First-principles data

## CaF2-type NiSi2, In(Ni) center, 1 in 16
DFT (r2SCAN) results
substitution energy E_sub: 5.3 eV

## Cu8 Mg3 Y1 (space group Cm, monoclinic), Ag(Cu) center (site 1 of 4), 1 in 24
DFT-LDA results
remark: doubtful: it includes the strain energy of another functional's geometry
substitution energy E_sub: 0.2 eV

## Ag1 Cu2 O4 (space group C2/c, monoclinic), N(O) center, 1 in 16
DFT-LDA results
remark: doubtful: it includes the strain energy of another functional's geometry
substitution energy E_sub: 2.7 eV

## Heusler NbRu2Al, Ag(Al) center, 1 in 8
DFT (PBEsol) results
substitution energy E_sub: 3.2 eV

## N2 Sb1 U2 (space group P-3m1, trigonal), Se(Sb) center, 1 in 6
MACE-MPA-0 (machine-learned potential) results
substitution energy E_sub: -1.6 eV

## Ga1 In1 Nb2 Pd4 (space group Pmmm, orthorhombic), Li(Pd) center, 1 in 16
hybrid DFT (HSE06) results
remark: doubtful: it includes the strain energy of another functional's geometry
substitution energy E_sub: 1.1 eV

## PbTi3O7 (space group P21/m), In substituting for Pb, 1 in 4
r²SCAN+rVV10 results
substitution energy E_sub: 0.7 eV

## S2 Se3 Te1 Zn6 (space group Cm, monoclinic), Sb(Se) center (site 2 of 3), 1 in 9
DFT-LDA results
remark: doubtful: it includes the strain energy of another functional's geometry
substitution energy E_sub: 2.4 eV

## Cu1 In4 Mg1 (space group I4/mcm, tetragonal), Ag(Cu) center, 1 in 4
r²SCAN+SOC results
remark: doubtful: it includes the strain energy of another functional's geometry
substitution energy E_sub: -0.2 eV

## Ge4 Si4 Ti3 W1 (space group P2, monoclinic), Ta(Ti) center (next to 6 Ge, 4 Si, 2 Ti and 2 W), 1 in 6
hybrid DFT (HSE06) results
substitution energy E_sub: 0.6 eV

## B1 Ni3 (space group Cmcm, orthorhombic), Zn(Ni) center (14-fold site), 1 in 18
DFT (PBEsol) results
substitution energy E_sub: 0.2 eV

## C1 N3 Nb8 (space group P-3m1, trigonal), Cl(N) center (site 2 of 2), 1 in 12
DFT (r2SCAN) results
remark: doubtful
substitution energy E_sub: 4.6 eV

## Ru2NiCuAl4 (space group Cm), Pt substituting for Ni, 1 in 4
hybrid DFT (HSE06) results
remark: doubtful: it includes the strain energy of another functional's geometry
substitution energy E_sub: -1.0 eV

## Zr4CN3 (space group P4/mmm), S substituting for C, 1 in 4
SOGGA11 results
substitution energy E_sub: 0.8 eV

## Mg2CuGa8 (space group Cmmm), Si substituting for Ga (site 1 of 3), 1 in 24
PET-OMAD-S (machine-learned potential) results
substitution energy E_sub: 0.5 eV

## B5P2AsSb2 (space group R3m), Sn substituting for Sb (site 2 of 2), 1 in 6
DFT (r2SCAN) results
substitution energy E_sub: 0.6 eV